Ir₂CoSb (I4/mmm) by DFT (r2SCAN) -> largest atomic moment 1.95 μB, magnetisation 0.43 T, size of the spin polarisation at Fermi level 12 %, lead of parallel spins over the best other order 88 meV per magnetic atom
RuIrO₅ (Cmcm) by r2SCAN+rVV10 -> largest atomic moment 0.27 μB, magnetisation 0.00 T, size of the spin polarisation at Fermi level 0.00 %, lead of parallel spins over the best other order -8 meV per magnetic atom